First-principles data

| crystal | symmetry | case | functional | length of lattice vector a [angstrom] | c [angstrom] | average distance from the dopant site to its 4 nearest neighbors [angstrom] | relative variation of the volume per atom [%] |
|---|---|---|---|---|---|---|---|
| NbAsO5 | P4/nmm, tetragonal | Si atom occupying an As lattice site, 1 of 4 replaced | r²SCAN | 6.671 | 4.044 | 1.625 | -1.375 |